compound & symmetry & system & theory & remark & result \\
\hline
α-quartz O$_{2}$Si & P3$_{2}$21, #154 & O–S defect pair (O$_\text{i}$–S$_\text{O}$), charge -2, atom: O with 2 Si at 1.59 to 1.74 Å, part of the defect & PBEsol ΔSCF on r2SCAN geometries & such values missed their lab check & core-level O 1s binding-energy shift (relative to the perfect crystal) -3.21 eV \\
(0001)-oriented β-Si$_{3}$N$_{4}$ with surface concentrations of 6.0 × 10¹⁴ NH$_{2}$/cm² and 6.0 × 10¹⁴ NH/cm² & - & surface N atom (bonded to 2 H and Si, and to Ga of the adsorbate; donating an H bond to N; level with the adsorbate-free surface's top heavy atom) beside intact adsorbed GaEt3, 0.67 nm⁻² coverage & PBEsol ΔSCF on r2SCAN+rVV10 geometries & its lab check passed, but had no case like this & core-level N 1s binding energy (from the vacuum level of the adsorbate-free surface, calibrated to one measured line) 402.46 eV; core-level N 1s binding-energy shift (relative to the substrate's own line) 1.90 eV \\
BHCl$_{2}$* → BHCl* + Cl* on Ru(0001) & - & - & rev-vdW-DF2 & not checked against measurements & reaction energy (each species adsorbed separately) -0.78 eV \\
pristine Mo(110) & - & reaction MoOF4 → MoF4* + O*, 1.12 nm² periodic slab model & rev-vdW-DF2//r2SCAN+rVV10 & not checked against measurements; a structure isn't fully relaxed & reaction energy (from the separated reactants to the adsorbed products) -4.33 eV \\
diamond (C) & - & Si–vacancy pair (V$_\text{C}$–Si$_\text{C}$), lowest formation energy configuration for each q & HSE06 hybrid DFT & - & change in formation energy at a hydrostatic volume change of -1.5% (charge -1, Fermi level at the valence band top) 132 meV; change in formation energy at a hydrostatic volume change of +1.5% (charge -1, Fermi level at the valence band top) -135 meV; change in formation energy at -2% biaxial strain in the (001) plane in the most favourable orientation (charge -1, Fermi level at the valence band top) 33 meV; change in formation energy at +2% biaxial strain in the (001) plane in the most favourable orientation (charge -1, Fermi level at the valence band top) -674 meV; change in formation energy at -1% strain under uniaxial stress along [110] in the most favourable orientation (charge -1, Fermi level at the valence band top) -140 meV; change in formation energy at +1% strain under uniaxial stress along [110] in the most favourable orientation (charge -1, Fermi level at the valence band top) -327 meV \\
gas-phase reaction Si(nPr)(OMe)3 + HF → Si(nPr)F(OMe)2 + MeOH & - & - & ωB97M-V//PBE0-D3(BJ) & not checked against measurements & reaction enthalpy at 298 K -42.5 kJ/mol; Gibbs energy of reaction at 298 K and 1 bar -49 kJ/mol; Gibbs energy of reaction at 500 K and 1 bar -55 kJ/mol; Gibbs energy of reaction at 700 K and 1 bar -61 kJ/mol \\
regular Ge-Ge bond near the GeO$_{2}$/Ge(001) interface & - & 1.1 Å into the Ge from interface 1, total charge 0, reaction: Ge-Ge + H2 → Ge-H + H-Ge & r2SCAN + harmonic transition-state theory & one path at one site in one model; only H's modes are counted; no tunnelling; not checked against measurements & kinetic isotope effect on the reverse rate, hydrogen over deuterium (at 125 °C) 3.0; kinetic isotope effect on the reverse rate, hydrogen over deuterium (at 400 °C) 2.0 \\
low-density a-InGaZnO$_{4}$ (ρ = 4.75 g/cm³) & - & Ga atom (bonded to 4 O at 1.82 to 1.88 Å) (the higher in coupling of 2 such), pristine structure from quench run 4 & r2SCAN with semicore states & such values missed their lab check; a learned potential made the glass; the sign means little, as η is near 1 & quadrupole coupling C_Q of ⁷¹Ga 17.5 MHz \\
amorphous indium gallium oxide (In:Ga = 1:2 in atomic ratio) with interstitial oxygen & - & site with a peroxide configuration at q = 0, O–Ga = 1.83 Å and O–In = 2.26 Å on one O, O–In = 2.14 and 2.45 Å on the other, E$_{F}$ at the CBM, referenced to ½O$_{2}$ & HSE06 hybrid DFT & a learned potential made the glass; not checked against measurements, and a related check on crystals missed; one site in one model & formation energy (charge 0) 1.00 eV \\
fragmentation of Ta(CH$_{3}$CH(CH$_{2}$)CH$_{3}$)I4 into TaI$_{4}$ and CH$_{3}$CH(CH$_{2}$)CH$_{3}$ (all adsorbed) on the aluminum-terminated (110) facet of Al$_{3}$Ta & - & - & harmonic transition-state theory on r2SCAN+rVV10//rev-vdW-DF2 & the same calculation in rev-vdW-DF2 missed its lab check on barriers & log10 of the forward rate constant in s⁻¹ (200 °C) 10.7; log10 of the forward rate constant in s⁻¹ (300 °C) 11.0; log10 of the forward rate constant in s⁻¹ (400 °C) 11.3; log10 of the backward rate constant in s⁻¹ (300 °C, per site at unit coverages) 0.7 \\
reaction Co(acac)* → Co(CH3C(O)CHC(CH2)O)* + H* on Si-terminated CoSi2(111) & - & acac: acetylacetonate & harmonic transition-state theory on rev-vdW-DF2 & this method missed its lab check on barriers & log10 of the forward rate constant in s⁻¹ (200 °C) 2.7; log10 of the forward rate constant in s⁻¹ (300 °C) 4.5; log10 of the forward rate constant in s⁻¹ (400 °C) 5.7; log10 of the backward rate constant in s⁻¹ (300 °C, per site at unit coverages) 2.3 \\
HfO$_{2}$ with the monoclinic P21/c structure, Y acceptors on 6.25% of the cation sublattice, O-site vacancies (1.56%) providing charge compensation & - & polar-phase (001) in-plane lattice, ε$_{∥}$ = +2%, this phase in its lowest-energy epitaxial orientation, single quasirandom Hf$_{30}$Y$_{2}$O$_{63}$ supercell & r2SCAN meta-GGA & not checked against measurements & calculated band gap (counting any defect levels) 4.05 eV \\
Gd-doped wurtzite AlN with Gd on 16.7% of cation sites & - & (0001)-oriented film at -1% biaxial strain, single Al$_{40}$Gd$_{8}$N$_{48}$ special quasirandom structure, monodomain & r2SCAN+rVV10 & not checked against measurements & elastic constant C11 324 GPa; elastic constant C12 147 GPa; elastic constant C13 118 GPa; elastic constant C33 319 GPa; elastic constant C44 87 GPa \\
C-type O$_{3}$Y$_{2}$ & - & Pt interstitial defect (Pt$_\text{i}$) & r2SCAN meta-GGA & - & Bader charge of the Pt atom (defect charge +4) 1.29 e; Bader charge of the Pt atom (defect charge +3) 0.92 e; Bader charge of the Pt atom (defect charge +2) 0.61 e; Bader charge of the Pt atom (defect charge 0) -0.25 e; Bader charge of the Pt atom (defect charge -2) -1.28 e; Bader charge of the Pt atom (defect charge -3) -1.66 e \\
Si & - & Zr interstitial defect (Zr$_\text{i}$), charge 0, spin 1, about C3v symmetry, nucleus: Si with 4 Si at 2.33 to 2.35 Å, 4.54 Å from the atom with the most spin, mean of 6 alike & PBEsol on HSE06 geometries & the ground state is unsure; not fully relaxed; the isotropic part lacks core polarization & isotropic ²⁹Si hyperfine coupling a -10.8 MHz; axial ²⁹Si hyperfine coupling b (A∥ = a + 2b) -0.10 MHz \\
gaseous As(OMe)3 & - & name: trimethoxyarsine & ωB97M-V//ωB97X-D3(BJ) & not checked against measurements & vertical ionization energy 9.63 eV; adiabatic ionization energy 9.02 eV \\
gaseous TeO(OH)2 & - & name: dihydroxooxotellurium & B2GP-PLYP-D3(BJ)//ωB97X-D3(BJ) & not checked against measurements & vertical ionization energy 10.59 eV; adiabatic ionization energy 10.10 eV; adiabatic electron affinity 1.16 eV; anion vertical detachment energy 2.60 eV \\
ZrCp(NMe2)3 adsorbed on bare anatase TiO2(101) & - & adsorbed without dissociation, 0.52/nm² & rev-vdW-DF2//r2SCAN+rVV10 & not checked against measurements & adsorption energy (negative if bound) -1.24 eV \\
non-crystalline In–Ga–Zn oxide with [In]:[Ga]:[Zn] = 2:1:1 & - & O atom (bonded to 4 In; 2.95 Å from the defect) at an O vacancy holding two H (charge +2; as one H on metal and a hydroxyl; the missing O was bonded to 1 In, 1 Ga and 1 Zn; nearest metals Ga at 1.8 Å, Zn at 2.1 Å, In at 2.1 Å, Ga at 3.0 Å and Zn at 3.6 Å) & r2SCAN meta-GGA & not checked against measurements; a learned potential made the glass; includes a lasting rearrangement of the glass; without the cell's charged background, about 0.2 eV higher per unit of positive charge; with the core hole its sign may differ & initial-state O 1s binding-energy shift (relative to its element's mean in the defect-free film) 0.01 eV; initial-state O 1s binding-energy shift (relative to the same atom without the defect) 0.13 eV \\
BN* → B* + N* on Si-terminated NiSi$_{2}$(111) & - & - & harmonic transition-state theory on optB88-vdW//rev-vdW-DF2 & the same calculation in rev-vdW-DF2 missed its lab check on barriers; the surface itself rearranges & log10 of the forward rate constant in s⁻¹ (200 °C) -10.6; log10 of the forward rate constant in s⁻¹ (300 °C) -6.6; log10 of the forward rate constant in s⁻¹ (400 °C) -3.7 \\
bare TiN (100) substrate & - & Al atom (bonded to 3 C, and to N of the surface) of intact adsorbed AlEt3, 0.86 nm⁻² coverage & r2SCAN on r2SCAN+rVV10 geometries & - & Bader charge of Al (ground state) 2.29 e \\
ordered GeSe$_{0.75}$S$_{0.25}$ & P$\bar{1}$, #2 & Cu-for-Ge substitution (Cu$_\text{Ge}$), ordered alloy, Wyckoff site 2i with 1 S and 2 Se neighbors at an average distance of 2.53 Å, chemical potentials of the pure elements & r2SCAN+rVV10 with HSE06 band edges & not checked against measurements & formation energy with Fermi level in mid gap 0.14 eV; most stable charge with Fermi level in mid gap -1 e \\
the gas-phase dissociative electron attachment e⁻ + InMe(NMe2) → In(NMe2)⁻ + CH3 & - & - & B2GP-PLYP-D3(BJ)//ωB97X-D3(BJ) & not checked against measurements & thermochemical threshold energy at 0 K 0.58 eV \\
Al & Fm$\bar{3}$m, #225 & substitutional-interstitial Ru-N pair (Ru on the Al site), 108-site cell, d$_{pair}$ = 4.29 Å, 1 host neighbor in common, CN(N–Al) = 4 & PBEsol on rescaled r2SCAN geometries & not checked against measurements; takes r2SCAN's k-mesh correction, which is too large for this functional; may not be converged with the k-mesh & binding energy (positive if they attract) 0.084 eV \\
gaseous MoCl2(OMe)⁻ & - & quintet, anion of: dichloro(methoxo)molybdenum & ωB97M-V//ωB97X-D3(BJ) & - & electronic energy of the triplet relative to the quintet 0.47 eV \\
bare monoclinic HfO2(001) & - & surface O atom (bonded to H and 2 Hf; donating an H bond to F; 0.1 Å above the adsorbate-free surface's top heavy atom) beside reacted HF (split into F (on Hf) and H (on O)), coverage 0.95 per nm² & r2SCAN on r2SCAN+rVV10 geometries & the surface is metastable, as it has a lower form; other products may be lower & Bader charge of O (ground state) -1.36 e; Bader charge of O (with the core hole, counting its charge) -0.82 e \\
Co at the Σ3 symmetric tilt boundary with (111) boundary plane and [1$\bar{1}$0] tilt axis in fcc Cu & - & Γ = 1/0.66 atoms/nm² & r2SCAN meta-GGA & only its sign was checked against measurements & Rice-Wang change in the work of separation per solute atom (negative if embrittling) (solute at its most stable site on either fracture surface) 0.00 eV; change in the work of separation per area (solute at its most stable site on either fracture surface) 0.00 J/m² \\
the gas-phase oxidative addition IrCp(CO) + NH3 → IrH(NH2)Cp(CO) & - & - & ωB97M-V//ωB97X-D3(BJ) & this method missed its lab check on activation energies; strong spin-orbit coupling is left out & activation enthalpy at 298 K (from separated reactants, singlet path) -45.1 kJ/mol \\
gas-phase DEA channel GaCl$_{2}$(OCH$_{2}$CF$_{3}$) + e⁻ → GaCl$_{2}$⁻ + OCH$_{2}$CF$_{3}$ & - & - & r2SCAN-D4//ωB97X-D3(BJ) & not checked against measurements & thermochemical threshold energy at 0 K 0.62 eV \\
pyrite-type RhSe$_{2}$ & Pa$\bar{3}$, #205 & at the r2SCAN equilibrium geometry & LAK & - & mean Fermi velocity 4.02 ×10⁵ m/s \\
gas-phase reaction AuMe3(OH2) → AuMe3 + H2O & - & - & PBE0-D3(BJ) & - & Au-O distance to the leaving ligand in the reactant 2.240 Å; total Wiberg-Mayer bond order to the leaving ligand 0.15; relaxed force constant of the bond that breaks 81 N/m; Bader charge on the leaving ligand in the reactant 0.10 e; electronic dissociation energy to unrelaxed fragments 74 kJ/mol \\
gas-phase reaction RhF3 + SiH4 → RhHF2 + SiH3F & - & - & transition-state theory on PBE0-D3(BJ)//ωB97M-V & not checked against measurements; the reactants first form a complex; oxidative addition wasn't searched; at the collision or kT/h limit & log10 of the rate per molecule in s⁻¹ under 100 Pa of the co-reactant (400 °C) 6.8 \\